Simulation summary

1. Ag₅Sb [P6̄2m, No. 189]: r²SCAN cell volume per atom 18.6 Å³/atom
2. CaNa₄Si₂Te₆ [C2, No. 5]: r2SCAN+rVV10 cell volume per atom 30.1 Å³/atom
3. VPO₄·H₂O [C2/c, No. 15]: r2SCAN+U cell volume per atom 9.7 Å³/atom
4. Cu₅SrP₃ [Cmcm, No. 63]: r²SCAN cell volume per atom 15.1 Å³/atom
5. GaY₃Te₂ [Immm, No. 71]: r2SCAN+rVV10 cell volume per atom 28.0 Å³/atom
6. AlIr₃Ca₂ [R3̄m, No. 166]: r²SCAN cell volume per atom 17.8 Å³/atom
7. Ba2Ni(BO3)2 [R-3m]: r2SCAN+U cell volume per atom 12.3 Å³/atom
8. MnMo₅Ta₆ [Immm, No. 71]: r²SCAN cell volume per atom 16.5 Å³/atom
9. ZnRu₅Zr₆ [Immm, No. 71]: r²SCAN cell volume per atom 17.5 Å³/atom
10. ZnZr₇ [Fm3̄m, No. 225]: r²SCAN cell volume per atom 22.2 Å³/atom
11. V3Cr3Ga2 [Pmm2]: r²SCAN cell volume per atom 13.5 Å³/atom
12. AlZn₃Ni₄ [P4/mmm, No. 123]: r²SCAN cell volume per atom 11.6 Å³/atom